Task: estimate the DFT-PBEsol result for Mg3HfTi2Ag6 [No. 65].
Answer: density of states within about 0.4 eV of the Fermi energy 0.744 states/eV per atom, spin polarization near the Fermi level 1.59 % and max. atomic spin moment ms 0.629 μ_B

Q: What does optB88-vdW give for ZrTaSn2S8 [No. 10] (ε_biax = +2.4% in the (100) plane)?
A: The density of states within about 0.4 eV of the Fermi energy is 0.223 states/eV per atom.

Task: estimate the mBEEF result for Ru2PdNi3GeSi2 [No. 40].
Answer: density of states within about 0.4 eV of the Fermi energy 0.570 states/eV per atom

Task: estimate the DFT-PBEsol result for Pt5Si3 [Pbam].
Answer: density of states within about 0.4 eV of the Fermi energy 0.299 states/eV per atom